First-principles data

RPBE on rescaled PBEsol geometries gives the (6 5 -1) surface of RuAl (Pm-3m) (unreconstructed, vicinal to (110)) (remark: not checked against measurements) a work function φ of 4.54 eV.